We ran MACE-MPA-0 (machine-learned potential) on triclinic In2GaScO6 (P1) and found that its V/N is 13.4 Å³/atom.
We ran M06-SX on monoclinic MgZn7S5Te3 (Cm) and found that its computed maximum bandgap in the neighbourhood of the Fermi energy is 2.053 eV and its computed E_LUMO − E_HOMO is 2.053 eV.
We ran r²SCAN on monoclinic CsAsH (C2/m) and found that its lattice constant a is 12.15 Å, its lattice constant b is 5.696 Å and its lattice constant c is 5.139 Å.
We ran PBEsol on the (10-10) surface of Zr6VGa2 (P-62m) (19.6 Å film) and found that its ⟨dNN⟩ is 2.767 Å, its height difference between the highest and lowest nuclei in the film is 17.73 Å and its shortest interatomic distance d_min is 2.636 Å.
We ran PBEsol on substitutional Nb on the Zr site (Nb_Zr) (next to 12 Zr) in tetragonal MgZr3 (P4/mmm) (1 out of 27) and found that its electronic density of states near the Fermi level (within about 0.4 eV) is 1.035 states/eV per atom.
When the (100) surface of SrZnO2 (Pna21) (9.4 Å film) is calculated with optPBE-vdW, the valence band maximum below the vacuum level is 3.82 eV.
We ran HSE06 on substitutional Cr on the vanadium site (Cr_V) in a sheet of HfVS2Se2 (1 out of 6) and found that its workfunction is 6.34 eV.
We ran HSE06 on the (010) surface of orthorhombic TlF3 (Pnma) (10.6 Å thick) and found that its CBM depth below vacuum is 7.59 eV.